Simulation summary

PBEsol run on L12 PdCu3, Bi dopant on a Cu site, 1 out of 24 finished: density of states within about 0.4 eV of the Fermi energy = 0.304 states/eV per atom
LDA run on MgAg5Ga6 (#12), neutral missing Ga atom (site 2 of 2), 36 atoms/cell finished: density of states within about 0.4 eV of the Fermi energy = 0.323 states/eV per atom
HSEsol run on Ge2Si5C (#156) finished: density of states within about 0.4 eV of the Fermi energy = 0.037 states/eV per atom
rev-vdW-DF2 run on BaRh3Ge2 (P6/mmm), Al substituting for Ge, 1 in 12 finished: density of states within about 0.4 eV of the Fermi energy = 0.387 states/eV per atom
r2SCAN run on In7GeN6As2 (#1), near configuration finished: density of states within about 0.4 eV of the Fermi energy = 0.085 states/eV per atom
HSEsol run on MnPdNi4 (#2) finished: density of states within about 0.4 eV of the Fermi energy = 0.318 states/eV per atom, spin polarisation of the electronic states near the Fermi level = -35.59 %, largest atomic spin magnetic moment = 3.972 μB
LDA run on CoPtZn2 (#225), Ga dopant on a Zn site, 1 out of 16 (remark: doubtful) finished: density of states within about 0.4 eV of the Fermi energy = 0.632 states/eV per atom
HSE12 run on Ti4RuNi3 (#123), Pt dopant on a Ni site (site 2 of 3), 1 out of 12 finished: density of states within about 0.4 eV of the Fermi energy = 0.704 states/eV per atom
rev-vdW-DF2 run on rock-salt zirconium(IV) carbide (#225), Pb dopant on a Zr site, 1 out of 16 finished: density of states within about 0.4 eV of the Fermi energy = 0.214 states/eV per atom
AM05 run on TiNbC (R3m), neutral Ti interstitial, 24-atom cell finished: density of states within about 0.4 eV of the Fermi energy = 0.635 states/eV per atom
r2SCAN run on Nb10Si7 (#162), neutral missing Nb atom (site 2 of 3), 34 atoms/cell (remark: doubtful: the average over energy may be far from the value at the Fermi level itself, and can even change the other way) finished: density of states within about 0.4 eV of the Fermi energy = 0.474 states/eV per atom
optPBE-vdW run on Ag2Te2S (#2), Bi dopant on a Te site (next to 3 Ag and 1 Te), 1 out of 12 finished: density of states within about 0.4 eV of the Fermi energy = 0.388 states/eV per atom
r2SCAN run on rhombohedral elemental antimony, substitutional Y, with 1.85% yttrium finished: density of states within about 0.4 eV of the Fermi energy = 0.157 states/eV per atom
r²SCAN+SOC run on LaPd4P2 (P42/mnm), Te substituting for P, 1 in 8 finished: density of states within about 0.4 eV of the Fermi energy = 0.599 states/eV per atom
PBEsol run on Ba4SrInGa5 (#187) finished: density of states within about 0.4 eV of the Fermi energy = 0.594 states/eV per atom
r²SCAN+rVV10 run on Ti4MoWSe2Te10 (#8) finished: density of states within about 0.4 eV of the Fermi energy = 0.695 states/eV per atom, mixing energy relative to Ti2MoSeTe5 and Ti2WSeTe5 in the Cm structure = -0.198 meV per atom
AM05 run on AlB2-type ScB2 (P6/mmm), P substituting for B, 1 in 16 finished: density of states within about 0.4 eV of the Fermi energy = 0.288 states/eV per atom
r²SCAN+SOC run on HfZrPd2Cu2Al2 (P-4m2), neutral Al-on-Cu antisite, 32-atom cell finished: density of states within about 0.4 eV of the Fermi energy = 0.307 states/eV per atom
EV93 run on La4Pt3Cu (#25), neutral native Cu interstitial, 32 atoms/cell finished: density of states within about 0.4 eV of the Fermi energy = 0.777 states/eV per atom
r²SCAN+SOC run on Pt2SnSi2 (#194) finished: density of states within about 0.4 eV of the Fermi energy = 0.276 states/eV per atom
HISS run on Fe6Co5Pt (#164), Al dopant on a Fe site (next to 8 Co and 6 Fe), 1 out of 18 finished: density of states within about 0.4 eV of the Fermi energy = 0.205 states/eV per atom, spin polarisation of the electronic states near the Fermi level = -9.63 %, total magnetization of the cell = 87.77 μB, largest atomic spin magnetic moment = 3.632 μB
LAK run on Ta3RhPt2 (P4/mmm) finished: density of states within about 0.4 eV of the Fermi energy = 0.588 states/eV per atom
PBEsol run on La4BiAs2 (#11), P dopant on an As site, 1 out of 8 finished: density of states within about 0.4 eV of the Fermi energy = 0.761 states/eV per atom
HSE06 run on Pt4GeSi (#123), In dopant on a Ge site, 1 out of 4 finished: density of states within about 0.4 eV of the Fermi energy = 0.239 states/eV per atom